| formula | case | method | remark | 12 eV total electron ionisation (EI) cross-section [Å²] | 15 eV total electron ionisation (EI) cross-section [Å²] | 20 eV total electron ionisation (EI) cross-section [Å²] | 30 eV total electron ionisation (EI) cross-section [Å²] | 50 eV total electron ionisation (EI) cross-section [Å²] | 70 eV total electron ionisation (EI) cross-section [Å²] |
|---|---|---|---|---|---|---|---|---|---|
| gaseous BMe2(OCH2CF3) | name: dimethyl(2,2,2-trifluoroethoxy)borane | binary-encounter-Bethe (BEB) theory on G0W0 levels//ωB97X-D3(BJ) | not checked against measurements | 0.0651 | 0.850 | 3.83 | 9.25 | 14.5 | 16.3 |